{"formula": "Ca2LaSiN", "sg": "P4/mmm", "xc": "r2SCAN", "elastic constant (C11) [GPa]": 145, "elastic constant (C12) [GPa]": 29.9, "elastic constant (C13) [GPa]": 32.1, "elastic constant (C33) [GPa]": 159, "elastic constant (C44) [GPa]": 51.2, "elastic constant (C66) [GPa]": 56.7}
{"formula": "FrTlCl2", "sg": "R-3m", "xc": "r2SCAN+rVV10", "formation energy [eV per atom]": -1.7}
{"formula": "ZnH2P2O7", "sg": "C2/c", "xc": "r2SCAN", "electron mass (along b) [m_e]": 0.46, "electron mass (at 16° from a) [m_e]": 0.47, "electron mass (at 16° from the normal to the ab plane) [m_e]": 0.49}
{"formula": "Ba2Ir7O18", "sg": "P-1", "xc": "r2SCAN", "elastic constant (C24) [GPa]": -20.8, "elastic constant (C25) [GPa]": -6.2, "elastic constant (C26) [GPa]": -10.9, "elastic constant (C34) [GPa]": -3.9, "elastic constant (C35) [GPa]": -23.6, "elastic constant (C36) [GPa]": 11.2}
{"formula": "Ti11Co4Al9", "sg": "Cmmm", "xc": "r2SCAN", "largest spin moment within a sphere [μB]": 0.84, "mean spin splitting in the top 1 eV of filled states [eV]": 0.019, "mean spin splitting in the bottom 1 eV of empty states [eV]": 0.022, "largest spin polarisation of a current [%]": 9}
{"formula": "SrMnRhO6", "sg": "P312", "xc": "r2SCAN", "mean Bader basin volume (Sr) [Å³]": 17.5, "mean Bader basin volume (Mn) [Å³]": 6.5, "mean Bader basin volume (Rh) [Å³]": 9.9, "mean Bader basin volume (O) [Å³]": 14.0}
{"formula": "HoVB4", "sg": "Pbam", "xc": "r2SCAN", "nearest neighbours (B–B) [Å]": 1.76, "nearest neighbours (V–B) [Å]": 2.28, "nearest neighbours (Ho–B) [Å]": 2.61}
{"formula": "SrLaIn", "sg": "P6_3/mmc", "xc": "r2SCAN", "electrons per atom (filled shells, La 5d)": 2.4, "band centre from the Fermi level (filled shells, La 5d) [eV]": -1.33, "electrons per atom (filled shells, La 4f)": 0.1, "band centre from the Fermi level (filled shells, La 4f) [eV]": -0.81, "electrons per atom (filled shells, In 5s)": 1.3, "band centre from the Fermi level (filled shells, In 5s) [eV]": -5.16}
{"formula": "MgAg3", "sg": "I4/mmm", "xc": "r2SCAN", "resistivity times mean free path along worst axis [×10⁻¹⁶ Ω m²]": 9.32}
{"formula": "YSc3Au2", "sg": "Pmc2_1", "xc": "r2SCAN", "reflectance (450 nm) [%]": 46, "reflectance (550 nm) [%]": 44, "reflectance (633 nm) [%]": 53, "reflectance (650 nm) [%]": 53}
{"formula": "K3Np2PuSe6", "sg": "C2/m", "xc": "r2SCAN+rVV10", "magnetisation [T]": 0.42}
{"formula": "Y2Mo3O12", "sg": "C2/c", "xc": "r2SCAN with spin–orbit coupling", "valence spin splitting [meV]": 0.00, "valence spin splitting coefficient α [eV Å]": 0.00, "conduction spin splitting [meV]": 0.00, "conduction spin splitting coefficient α [eV Å]": 0.00}